When MgBi₂ intermetallic [No. 63] is calculated with r²SCAN+rVV10, the occupation n_6s per Bi atom is 1.9, the centre of gravity of the occupied Bi 6s states with respect to the Fermi energy is -10.72 eV, the occupation n_6p per Bi atom is 3.5 and the centre of gravity of the occupied Bi 6p states with respect to the Fermi energy is -2.40 eV.
We ran r²SCAN+rVV10 on calcium zinc bismuth antimonide (Ca₂ZnBiSb) [No. 59] and found that its occupation n_5s per Sb atom is 1.8, its band center ε_5s − E_VBM of occupied Sb states is -9.40 eV, its occupation n_5p per Sb atom is 4.8 and its band center ε_5p − E_VBM of occupied Sb states is -2.23 eV.
When strontium gallium germanide (Sr₂Ga₅Ge) [No. 63] is calculated with r²SCAN, the occupation n_4s per Ga atom is 1.1, the centre of gravity of the occupied Ga 4s states with respect to the Fermi energy is -6.68 eV, the occupation n_4p per Ga atom is 2.3, the centre of gravity of the occupied Ga 4p states with respect to the Fermi energy is -3.28 eV, the occupation n_4s per Ge atom is 1.4 and the centre of gravity of the occupied Ge 4s states with respect to the Fermi energy is -8.72 eV.
When Ag3AsO4 [P-43n] is calculated with r²SCAN, the occupation n_2p per O atom is 5.0 and the band center ε_2p − E_VBM of occupied O states is -4.04 eV.
We ran r²SCAN on Ge3Ir2Te3 [R-3] and found that its occupation n_5s per Te atom is 1.8, its band center ε_5s − E_VBM of occupied Te states is -11.88 eV, its occupation n_5p per Te atom is 4.1 and its band center ε_5p − E_VBM of occupied Te states is -3.58 eV.
We ran r²SCAN on Mg₃Ag₁₂Zn intermetallic [No. 123] and found that its occupation n_4d per Ag atom is 9.9, its centre of gravity of the occupied Ag 4d states with respect to the Fermi energy is -5.09 eV, its occupation n_3d per Zn atom is 10 and its centre of gravity of the occupied Zn 3d states with respect to the Fermi energy is -7.71 eV.
We ran r²SCAN on Mg₃Ga intermetallic [No. 139] and found that its occupation n_4s per Ga atom is 1.7, its centre of gravity of the occupied Ga 4s states with respect to the Fermi energy is -6.12 eV, its occupation n_4p per Ga atom is 3.5 and its centre of gravity of the occupied Ga 4p states with respect to the Fermi energy is -2.62 eV.
When Au4ZnSn [P2/m] is calculated with r²SCAN, the occupation n_5p per Sn atom is 2.7 and the centre of gravity of the occupied Sn 5p states with respect to the Fermi energy is -4.26 eV.
We ran r²SCAN on iron rhodium zinc boride (FeRh₅Zn₂B₂) [No. 127] and found that its occupation n_2p per B atom is 2.4 and its centre of gravity of the occupied B 2p states with respect to the Fermi energy is -4.93 eV.
When Cs3RbAg2P2 [Pm] is calculated with r²SCAN+rVV10, the occupation n_3p per P atom is 4.6 and the band center ε_3p − E_VBM of occupied P states is -1.17 eV.
We ran r²SCAN+rVV10 on C30H32N2O2S2Si2 [P-1] and found that its occupation n_2p per C atom is 2.9, its band center ε_2p − E_VBM of occupied C states is -5.01 eV, its occupation n_2p per O atom is 4.1, its band center ε_2p − E_VBM of occupied O states is -5.09 eV, its occupation n_3p per S atom is 3.7 and its band center ε_3p − E_VBM of occupied S states is -4.13 eV.
We ran r²SCAN on B1 NdS and found that its occupation n_5d per Nd atom is 2.2, its occupation n_3p per S atom is 4.6 and its centre of gravity of the occupied S 3p states with respect to the Fermi energy is -5.05 eV.
When barium actinium antimonide (Ba₃AcSb₃) [No. 9] is calculated with r²SCAN+rVV10, the occupation n_5p per Ba atom is 6.0, the band center ε_5p − E_VBM of occupied Ba states is -13.52 eV, the occupation n_6d per Ac atom is 2.0, the occupation n_5f per Ac atom is 0.4, the band center ε_5f − E_VBM of occupied Ac states is -1.93 eV and the occupation n_5s per Sb atom is 1.7.
When aluminum chromium vanadium telluride (AlCr₃VTe₈) [No. 160] is calculated with r²SCAN+rVV10, the occupation n_3p per Al atom is 1.8, the occupation n_3d per Cr atom is 4.9, the centre of gravity of the occupied Cr 3d states with respect to the Fermi energy is -2.33 eV, the occupation n_3d per V atom is 3.8, the centre of gravity of the occupied V 3d states with respect to the Fermi energy is -1.65 eV and the occupation n_5s per Te atom is 1.8.
We ran r²SCAN on Sc5Pd2 [Ibam] and found that its occupation n_3d per Sc atom is 1.8, its centre of gravity of the occupied Sc 3d states with respect to the Fermi energy is -1.39 eV, its occupation n_4d per Pd atom is 9.2 and its centre of gravity of the occupied Pd 4d states with respect to the Fermi energy is -3.69 eV.
We ran r²SCAN on copper tantalum sulfide (CuTaS₂) [No. 194] and found that its occupation n_3d per Cu atom is 9.7, its centre of gravity of the occupied Cu 3d states with respect to the Fermi energy is -2.97 eV, its occupation n_5d per Ta atom is 4.1, its centre of gravity of the occupied Ta 5d states with respect to the Fermi energy is -3.54 eV, its occupation n_3p per S atom is 4.6 and its centre of gravity of the occupied S 3p states with respect to the Fermi energy is -4.91 eV.
When Ba3CeSe7 [Imm2] is calculated with r²SCAN+rVV10, the occupation n_5p per Ba atom is 6.0, the band center ε_5p − E_VBM of occupied Ba states is -12.20 eV, the occupation n_5d per Ce atom is 2.2, the occupation n_4f per Ce atom is 1.1, the band center ε_4f − E_VBM of occupied Ce states is -0.63 eV and the occupation n_4p per Se atom is 4.8.
When neptunium rhodium phosphide (Np₃Rh₄P₄) [No. 71] is calculated with r²SCAN, the occupation n_6d per Np atom is 2.6, the occupation n_5f per Np atom is 4.1, the centre of gravity of the occupied Np 5f states with respect to the Fermi energy is -0.88 eV, the occupation n_4d per Rh atom is 8.3, the centre of gravity of the occupied Rh 4d states with respect to the Fermi energy is -2.94 eV and the occupation n_3p per P atom is 3.4.
We ran r²SCAN on penkvilksite-1M (Na₂TiSi₄O₁₁·2H₂O) and found that its occupation n_3d per Ti atom is 1.9, its band center ε_3d − E_VBM of occupied Ti states is -3.10 eV, its occupation n_1s per H atom is 0.4, its band center ε_1s − E_VBM of occupied H states is -6.37 eV, its occupation n_3p per Si atom is 0.9 and its band center ε_3p − E_VBM of occupied Si states is -4.46 eV.
When indium tin antimonide (In₁₂Sn₃Sb) [No. 123] is calculated with r²SCAN, the occupation n_5s per In atom is 1.3, the centre of gravity of the occupied In 5s states with respect to the Fermi energy is -4.54 eV, the occupation n_5p per In atom is 1.7, the centre of gravity of the occupied In 5p states with respect to the Fermi energy is -3.74 eV, the occupation n_5s per Sn atom is 1.6 and the centre of gravity of the occupied Sn 5s states with respect to the Fermi energy is -6.57 eV.
When Ba₃Sr₃Ag₂Zn intermetallic [No. 38] is calculated with r²SCAN, the occupation n_5p per Ba atom is 6.0, the centre of gravity of the occupied Ba 5p states with respect to the Fermi energy is -14.35 eV, the occupation n_4d per Ag atom is 9.9, the centre of gravity of the occupied Ag 4d states with respect to the Fermi energy is -4.73 eV, the occupation n_3d per Zn atom is 10 and the centre of gravity of the occupied Zn 3d states with respect to the Fermi energy is -7.08 eV.
We ran r²SCAN on scandium aluminum germanide (ScAl₂Ge) [No. 123] and found that its occupation n_3d per Sc atom is 2.2, its centre of gravity of the occupied Sc 3d states with respect to the Fermi energy is -2.47 eV, its occupation n_3p per Al atom is 2.1, its centre of gravity of the occupied Al 3p states with respect to the Fermi energy is -4.07 eV, its occupation n_4s per Ge atom is 1.4 and its centre of gravity of the occupied Ge 4s states with respect to the Fermi energy is -8.58 eV.
When KBe2(BO3)F2 [R32] is calculated with r²SCAN, the occupation n_3p per K atom is 6.0, the band center ε_3p − E_VBM of occupied K states is -9.96 eV, the occupation n_2p per B atom is 1.1, the band center ε_2p − E_VBM of occupied B states is -4.01 eV, the occupation n_2p per O atom is 5.0 and the band center ε_2p − E_VBM of occupied O states is -2.63 eV.
We ran r²SCAN+rVV10 on lead tin sulfide (PbSn₃S₄) [No. 6] and found that its occupation n_6s per Pb atom is 1.9, its band center ε_6s − E_VBM of occupied Pb states is -7.72 eV, its occupation n_6p per Pb atom is 1.6, its occupation n_5s per Sn atom is 1.8, its band center ε_5s − E_VBM of occupied Sn states is -5.84 eV and its occupation n_5p per Sn atom is 1.8.
When barium silver gallium selenide (BaAg₂GaSe₄) [No. 23] is calculated with r²SCAN+rVV10, the occupation n_4d per Ag atom is 9.8, the centre of gravity of the occupied Ag 4d states with respect to the Fermi energy is -3.88 eV, the occupation n_5p per Ba atom is 6.0, the centre of gravity of the occupied Ba 5p states with respect to the Fermi energy is -12.36 eV, the occupation n_4s per Ga atom is 1.0 and the centre of gravity of the occupied Ga 4s states with respect to the Fermi energy is -7.41 eV.
When Zr2RhGa [P21/m] is calculated with r²SCAN, the occupation n_4p per Ga atom is 2.5 and the centre of gravity of the occupied Ga 4p states with respect to the Fermi energy is -2.40 eV.
When Y8Pd2Zn [C2/m] is calculated with r²SCAN, the occupation n_4d per Y atom is 2.1, the centre of gravity of the occupied Y 4d states with respect to the Fermi energy is -1.26 eV, the occupation n_4d per Pd atom is 9.2, the centre of gravity of the occupied Pd 4d states with respect to the Fermi energy is -3.41 eV, the occupation n_3d per Zn atom is 9.9 and the centre of gravity of the occupied Zn 3d states with respect to the Fermi energy is -7.07 eV.
We ran r²SCAN on scandium tantalum nitride (ScTaN₂) [No. 160] and found that its occupation n_3d per Sc atom is 1.5, its centre of gravity of the occupied Sc 3d states with respect to the Fermi energy is -4.89 eV, its occupation n_5d per Ta atom is 3.3, its centre of gravity of the occupied Ta 5d states with respect to the Fermi energy is -4.30 eV, its occupation n_2p per N atom is 4.2 and its centre of gravity of the occupied N 2p states with respect to the Fermi energy is -5.52 eV.
We ran r²SCAN+rVV10 on C12H16CaK2N12O16 [C2/m] and found that its occupation n_3p per K atom is 6.0, its band center ε_3p − E_VBM of occupied K states is -10.61 eV, its occupation n_2p per C atom is 1.8, its band center ε_2p − E_VBM of occupied C states is -6.30 eV, its occupation n_2p per O atom is 4.8 and its band center ε_2p − E_VBM of occupied O states is -2.71 eV.
When DyNiGa [Pnma] is calculated with r²SCAN, the occupation n_4p per Ga atom is 2.4 and the centre of gravity of the occupied Ga 4p states with respect to the Fermi energy is -2.45 eV.
We ran r²SCAN on CaRh3Zn2 [P6/mmm] and found that its occupation n_4d per Rh atom is 8.6, its centre of gravity of the occupied Rh 4d states with respect to the Fermi energy is -1.89 eV, its occupation n_3d per Zn atom is 10 and its centre of gravity of the occupied Zn 3d states with respect to the Fermi energy is -6.95 eV.
We ran r²SCAN+rVV10 on C₅H₈S₂ [No. 14] and found that its occupation n_2p per C atom is 3.1, its occupation n_1s per H atom is 0.6, its band center ε_1s − E_VBM of occupied H states is -5.61 eV, its occupation n_3p per S atom is 4.1 and its band center ε_3p − E_VBM of occupied S states is -2.29 eV.